{"formula": "H-terminated 4H-SiC(000-1) with bilayer steps", "case": "reaction SiH3(g) + H* → SiH4(g) (abstraction by a radical) at a surface Si atom at a step's edge, cell cross-section 2.62 nm² parallel to the surface", "xc": "ωB97M-V//r2SCAN+rVV10 with a CCSD(T) cluster correction", "remark": "not checked against measurements", "E_ads of the unreacted molecule (negative = bound) [eV]": -0.22, "reaction energy after desorption of the gaseous product, relative to the separated reactants [eV]": -0.04, "product-complex energy relative to the separated reactants (products adsorbed, not yet desorbed) [eV]": -0.27, "product desorption energy [eV]": 0.24}
{"formula": "α-cristobalite SiO2(101) with 4.9 F per nm²", "case": "ligand transfer F* + Al(CH3)3 → CH3* + AlF(CH3)2, which hands CH3 to a top Si atom (originally bonded to 3 O and 1 F), 1.63 nm² cell", "xc": "r2SCAN+rVV10", "remark": "not checked against measurements", "adsorption energy E_ads prior to reaction, with negative values for exothermic adsorption [eV]": -0.49, "ΔEr from isolated reactants to desorbed products [eV]": -0.74, "final-state energy before desorption, relative to the separated reactants [eV]": -1.43, "E_des of the gaseous product [eV]": 0.69}